Compound & Symmetry & Case & Functional & Unit cell dimension a [Å] & Unit cell dimension c [Å] & Calculated density [g/cm^3] & Mean nearest-neighbour distance [Å] & S-site bond distance averaged over the first neighbor shell [Å] & expt. \\
\hline
copper cadmium tin sulfide (Cu$_2$CdSnS$_4$) & P$\bar{3}$m1, No. 164 & at 5 GPa & DFT (PBEsol) & 3.695 & 14.06 & 4.860 & 2.194 & 2.068 & Cu2CdSnS4 (tetragonal, I-42m) at ambient pressure: density = 4.75 g/cm³ \\